Calculated properties

We ran harmonic transition-state theory on r2SCAN+rVV10//rev-vdW-DF2 on the reaction SiH3Cl* → SiH3* + Cl* on Si-terminated C54-TiSi2(111) precovered with 1.7 C6H6 per nm² (1.82 nm² cell) (remark: the same calculation in rev-vdW-DF2 missed its lab check on clean surfaces' barriers; a pose with a barely broken bond is lower; an adsorbed state may be short-lived; only an estimate, as no saddle converged) and found that its log₁₀ of the forward rate constant k_f (s⁻¹) at 200 °C is 10.1, its log₁₀ of the forward rate constant k_f (s⁻¹) at 300 °C is 10.5 and its log₁₀ of the forward rate constant k_f (s⁻¹) at 400 °C is 10.8.

We ran harmonic transition-state theory on optB88-vdW//rev-vdW-DF2 on CH3CH2OH* + I* → CH3CH2O* + HI* on Mo(110) (5.3 I/nm² precoverage) (supercell area of 1.12 nm²) (remark: the same calculation in rev-vdW-DF2 missed its lab check on clean surfaces' barriers; the layer rearranges into a higher form than its reference, and a lower one may exist) and found that its log₁₀(k_1/s⁻¹), forward step, per site with θ = 1 for each adsorbed reactant, T = 200 °C is -1.6, its log₁₀(k_1/s⁻¹), forward step, per site with θ = 1 for each adsorbed reactant, T = 300 °C is 0.8, its log₁₀(k_1/s⁻¹), forward step, per site with θ = 1 for each adsorbed reactant, T = 400 °C is 2.6 and its log10(k_rev/s⁻¹) at 300 °C, per site at unit coverages is 7.1.

We ran harmonic transition-state theory on rev-vdW-DF2 on the elementary step HCOOH* → HCOO* + H* on the Rh(111) surface precovered by 2.5 Me-amd nm⁻² (1.57 nm² cell, Me-amd: N,N'-dimethylacetamidinate) (remark: this method missed its lab check on clean surfaces' barriers) and found that its log₁₀ of the forward rate constant k_f (s⁻¹) at 200 °C is 9.3, its log₁₀ of the forward rate constant k_f (s⁻¹) at 300 °C is 9.7, its log₁₀ of the forward rate constant k_f (s⁻¹) at 400 °C is 10.1 and its log10(k_rev/s⁻¹) at 300 °C, per site at unit coverages is 5.7.

We ran harmonic transition-state theory on r2SCAN+rVV10//rev-vdW-DF2 on the elementary step cyclo[CH(SiI)CHCHCHCH]* → cyclo[CH(Si)CHCHCHCH]* + I* on the Co/Si-terminated CoSi2(110) surface (remark: the same calculation in rev-vdW-DF2 missed its lab check on barriers) and found that its log₁₀ of the forward rate constant k_f (s⁻¹) at 200 °C is 11.2, its log₁₀ of the forward rate constant k_f (s⁻¹) at 300 °C is 11.8, its log₁₀ of the forward rate constant k_f (s⁻¹) at 400 °C is 12.2 and its log10(k_rev/s⁻¹) at 300 °C, per site at unit coverages is 6.7.

We ran harmonic transition-state theory on r2SCAN+rVV10//rev-vdW-DF2 on SiCl2CH3* dissociation into CH3* + SiCl2* on the silicon-terminated (210) surface of HfSi (b < c < a setting) (remark: the same calculation in rev-vdW-DF2 missed its lab check on barriers) and found that its log₁₀ of the forward rate constant k_f (s⁻¹) at 200 °C is -1.9, its log₁₀ of the forward rate constant k_f (s⁻¹) at 300 °C is 0.7, its log₁₀ of the forward rate constant k_f (s⁻¹) at 400 °C is 2.5 and its log10(k_rev/s⁻¹) at 300 °C, per site at unit coverages is 8.8.

When hydrogen transfer from adsorbed Ta(CH3O)4(NH2) to the N-terminated ε-TaN(10-11) surface to form adsorbed Ta(CH3O)4(NH) is calculated with harmonic transition-state theory on RPBE//rev-vdW-DF2 (remark: a bond is so stretched that an adsorbate may be little more than its pieces), the log₁₀ of the forward rate constant k_f (s⁻¹) at 200 °C is 6.8, the log₁₀ of the forward rate constant k_f (s⁻¹) at 300 °C is 8.0 and the log₁₀ of the forward rate constant k_f (s⁻¹) at 400 °C is 8.9.

We ran harmonic transition-state theory on optB88-vdW//rev-vdW-DF2 on the reaction Ni(CH2CHCH2)2* → Ni(CH2CHCH2)(CH2CHCH)* + H* on Ni/Si-terminated NiSi(111) precovered with 2.6 H per nm² (1.16 nm² cell) (remark: the same calculation in rev-vdW-DF2 missed its lab check on clean surfaces' barriers; the layer rearranges into a higher form than its reference, and a lower one may exist; may be too fast, as any rise to the separated fragments isn't counted) and found that its log₁₀ of the forward rate constant k_f (s⁻¹) at 200 °C is 3.5, its log₁₀ of the forward rate constant k_f (s⁻¹) at 300 °C is 5.1, its log₁₀ of the forward rate constant k_f (s⁻¹) at 400 °C is 6.2 and its decadic logarithm of the reactive sticking coefficient at 300 °C in the absence of blocking by the layer is 0.0.

We ran harmonic transition-state theory on optB88-vdW//rev-vdW-DF2 on the decomposition of CH3CH(CH3)OH* into CH3C(CH3)OH* and H* over Ru(0001) with MeCp preadsorbed at 1.9 × 10¹⁴ cm⁻² (supercell area of 1.59 nm²) (remark: the same calculation in rev-vdW-DF2 missed its lab check on clean surfaces' barriers; may be too fast, as any rise to the separated fragments isn't counted) and found that its log₁₀ of the forward rate constant k_f (s⁻¹) at 200 °C is 3.0, its log₁₀ of the forward rate constant k_f (s⁻¹) at 300 °C is 4.7 and its log₁₀ of the forward rate constant k_f (s⁻¹) at 400 °C is 5.8.